* Ca<sub>2</sub>Ge<sub>3</sub>O<sub>8</sub> [C2/m, #12], wavelength: 193, thickness: 2000, diameter: 80, bias: 5, gap: HSE06, bands: semilocal, electron mobility: 50: AMSET (on r2SCAN's bands) (remark: with an input set by hand) mobility of holes in the photodiode 4.0 cm²/(V s)